Computed values

Within r²SCAN, nickel palladium germanide (NiPdGe2) (No. 31) (ε_biax = -4.5% in the (001) plane) is found to have a distance from nickel to the furthest atom in its first coordination sphere of 3.020 Å and a perpendicular strain ε⊥ along the (001) normal of 6.064 %.

Within r²SCAN, CCrNbSi (No. 160) (ε_biax = -0.8% in the (0001) plane) is found to have a magnetic moment of 0.50 Bohr magnetons per atom.

Within GGA-PBEsol, elpasolite Rb2KGaF6 (Fm-3m) is found to have an atomic volume of 17.1 Å^3/atom.

Hf3Cr3C4 (P3m1) was studied in r2SCAN+rVV10, where its magnetic moment equals 0.67 Bohr magnetons per atom.